DFT results

* Cu2HgSiTe3S [Cm]: strained cells' levels (r²SCAN, without spin-orbit coupling) hole deformation potential 2.8 eV
* Sc2WC3 [P3112]: r²SCAN, with independent particles film extinction coefficient at 193 nm 2.08, optical constant n of the film at a wavelength of 193 nm 1.84, thickness for OD 3 at 193 nm 51 nm
* Na14Cu7Ti5Sn2O28 [P-1]: HSE06, on the structure from r²SCAN+U, of the electrons alone, at long wavelengths birefringence Δn 0.405, index of refraction (n) 1.971
* Pd3Ag2Au3 [I-4m2], spin-orbit: if heavy: the Boltzmann equation for a metal (on r²SCAN's electron-phonon coupling, with PBEsol's spin-orbit correction) r2SCAN electron-phonon resistivity at room temperature, SOC-corrected where applicable 3.45 μΩ·cm, r2SCAN electron-phonon resistivity at room temperature in the lowest-resistivity direction, including any SOC correction 3.05 μΩ·cm, resistivity anisotropy ρ_max/ρ_min (r2SCAN, with any spin-orbit correction) 1.53, electron MFP at room temperature (r²SCAN, incl. SOC correction if any) 53.0 nm, Drude relaxation time at room temperature 60.1 fs, 300 K resistivity of 8-nm-wide square nanowires from r2SCAN, corrected for spin-orbit interaction where applicable 27.2 μΩ·cm
* Tm2CuFeO6 [P21/c]: r²SCAN+U V/N 10.8 Å³/atom
* BaLa5In2 [P4/mmm]: DFT-PBEsol V/N 31.8 Å³/atom
* Ac5Pb3Ge [P63/mcm]: DFT-r2SCAN modulus of rigidity 18 GPa, E 46 GPa
* Be2GeO4 [I-4], temperature: 300: DFT-r2SCAN κL along c at room temperature (r2SCAN-BTE) 51.86 W/(m·K)
* HgGaAlSiAs4 [P-421m]: r²SCAN+rVV10 B0 74 GPa
* La2CrO6 [C2/c]: r²SCAN+U theoretical density 5.51 g/cm^3, energy relative to the most stable decomposition products -81 meV atom⁻¹
* ZnSi2PN5 [Cm], temperature: 300, grain: 20: DFT-r2SCAN maximum directional lattice thermal conductivity at room temperature from the Boltzmann transport equation with r2SCAN 64.79 W/(m·K), direction-averaged phonon thermal conductivity of the isotopically pure crystal at room temperature from the Boltzmann transport equation with r2SCAN 49.69 W/(m·K), four-phonon scattering fraction for heat-carrying modes at room temperature from the Boltzmann transport equation with r2SCAN 4.0 %, MFP below which phonons contribute 50% of κ_lat at room temperature (r²SCAN, BTE) 188.7 nm, r2SCAN phonon thermal conductivity in the a direction at room temperature from Boltzmann transport theory 36.00 W/(m·K), lattice contribution to the thermal conductivity along b at room temperature (Boltzmann transport, r2SCAN meta-GGA) 64.79 W/(m·K)
* Cd5P2I4 [Pm], bands: hse06, direction: fastest, kelvin: 300, field: 100, length: 50: ensemble Monte Carlo (on r²SCAN's valleys corrected by HSE06) peak electron drift velocity 1.04 10⁷ cm/s, field required for 90% of maximum electron velocity 30 kV/cm, electron peak-velocity field 39 kV/cm, electron drift velocity reduction from E_peak to 2E_peak 28 %, electron vd (100 kV/cm) 0.65 10⁷ cm/s, average energy per electron in an electric field of 100 kV/cm 0.690 eV
* half-Heusler TaIrGe, gap: HSE06, wavelength: 365, period: 100, width: 30, height: 150: an index that was given by hand (remark: with an index that was given by hand) 365 nm extinction ratio as a wire-grid polarizer 47.1 dB, WGP transmission T (λ = 365 nm) 60 %, optical constant n of the film at a wavelength of 365 nm 3.91, film extinction coefficient at 365 nm 3.21
* ZrSnTe3 [R-3]: DFT-r2SCAN maximum directional lattice thermal conductivity at room temperature from the Boltzmann transport equation with r2SCAN 0.64 W/(m·K)
* SnSF [P213]: DFT-r2SCAN calculated electronic band gap 0.00 eV
* KGaAl2SnP4 [R3m]: r²SCAN+rVV10 B0 61 GPa
* BaRu2O8 [C2/m]: DFT-r2SCAN ΔEf -1.27 eV atom⁻¹
* Bi2Ti3O9 [C2/c]: r²SCANh V/N 12.4 Å³/atom
* Ag3CdIn4 [Amm2]: r²SCAN+rVV10, from the Fermi surface mean free-carrier plasma frequency ωpl 6.92 eV
* pyrite-type MgTe2 [Pa-3], temperature: 600, bands: hse06, doping: 21: Boltzmann transport with scattering in proportion to the density of states (r²SCAN's bands fitted to HSE06's, without spin-orbit coupling) Seebeck coefficient at 600 K and an electron concentration of 10²¹ cm⁻³ with a scattering rate proportional to the density of states -35 uV/K, thermopower at 600 K for hole doping of 10²¹ cm⁻³ in the DOS scattering model 74 uV/K
* Pt7AsS13 [P2/m]: DFT-r2SCAN theoretical density 7.23 g/cm^3, energy relative to the most stable decomposition products 17 meV atom⁻¹, cohesive energy Ec 4.30 eV atom⁻¹
* PtSe4 [P21/c]: r²SCAN+rVV10 ΔEf -0.20 eV atom⁻¹
* ZrAg2 [P6/mmm]: DFT-r2SCAN theoretical density 9.13 g/cm^3, energy relative to the most stable decomposition products 19 meV atom⁻¹, cohesive energy Ec 3.87 eV atom⁻¹, total DOS at the Fermi energy 0.66 per eV per atom
* PbSb2O6-type CaSb2O6 [P-31m], temperature: 300, carriers: electrons, doping: 19: DFT-r2SCAN second-best-axis μn at room temperature computed with AMSET 76 cm2/V·s, fraction of electron scattering due to polar phonons in the pure crystal at room temperature 96 %, polar optical phonon scattering rate of electrons in the pure crystal at room temperature 57.7 per ps, μe (n = 10¹⁹ cm⁻³, 300 K, AMSET) 64 cm2/V·s, AMSET n-type conductivity at room temperature for n = 10¹⁹ cm⁻³ 102 S/cm, (S²σ)_max along the best-performing axis (n-type, T = 300 K, AMSET) 3.6 μW/(cm K²)
* WSeS [P-3m1]: r²SCAN+D4 r2SCAN phonon thermal conductivity in the a direction at room temperature from Boltzmann transport theory 81.62 W/(m·K), lattice contribution to the thermal conductivity along b at room temperature (Boltzmann transport, r2SCAN meta-GGA) 81.62 W/(m·K), κL along c at room temperature (r2SCAN-BTE) 1.86 W/(m·K), four-phonon scattering fraction for heat-carrying modes at room temperature from the Boltzmann transport equation with r2SCAN 2.0 %, MFP below which phonons contribute 50% of κ_lat at room temperature (r²SCAN, BTE) 200.2 nm, direction-averaged phonon thermal conductivity of the isotopically pure crystal at room temperature from the Boltzmann transport equation with r2SCAN 59.42 W/(m·K)
* ZnMo2O4 [Pnma]: r²SCAN+U magnetic moment 0.00 Bohr magnetons per atom
* SrHfO3 [Pnma], (100) surface: DFT-r2SCAN γ_surf 1.45 J/m^2
* α-SnSe [Pnma]: DFT-HSE06 calculated electronic band gap 1.16 eV; vs experimental value: band gap 0.9 eV (Pnma, indirect)
* Mn3Co4As4 [R3m]: DFT-r2SCAN maximum atomic magnetic moment μ_max 3.46 Bohr magnetons, saturation magnetization 0.00 T, absolute value of the spin polarization at EF 0.00 %, energy of the lowest non-ferromagnetic order relative to the ferromagnetic state -8 meV per magnetic atom
* Ta3B2 [Cmmm]: DFT-r2SCAN theoretical density 14.79 g/cm^3, cohesive energy Ec 7.96 eV atom⁻¹, total DOS at the Fermi energy 0.284 per eV per atom; vs experimental value: Ta3B2 (P4/mbm): density 15 g/cm³ (X-ray)
* KSr2BiTi4O12 [Pmm2]: DFT-r2SCAN magnetic moment 0.00 Bohr magnetons per atom
* WIrPt [Imm2], spin-orbit: if heavy: the Boltzmann equation for a metal (on r²SCAN's electron-phonon coupling, with PBEsol's spin-orbit correction) r2SCAN electron-phonon resistivity at room temperature, SOC-corrected where applicable 19.80 μΩ·cm, r2SCAN electron-phonon resistivity at room temperature in the lowest-resistivity direction, including any SOC correction 11.15 μΩ·cm, resistivity anisotropy ρ_max/ρ_min (r2SCAN, with any spin-orbit correction) 4.94, electron MFP at room temperature (r²SCAN, incl. SOC correction if any) 5.7 nm, r2SCAN Drude scattering time τ of electrons at room temperature, including any SOC correction 6.9 fs, resistivity of a square wire of width 8 nm at room temperature 14.9 μΩ·cm